DFT results

Compound; Symmetry; Theory; Remark; Formation enthalpy [eV per atom]
orthorhombic HfZr₂AlC₄; Pmmm, no. 47; LAK; doubtful: it includes the strain energy of another functional's geometry; -0.48
PbGeCl4; Pmn21; PBEsol; doubtful: it includes the strain energy of another functional's geometry; -0.97
monoclinic MoTeSe; C2/m, no. 12; r2SCAN+D3(BJ); -; -0.52
rhombohedral CdZn₂O₃; R3, no. 146; MACE-MPA-0 (machine-learned potential); -; -1.40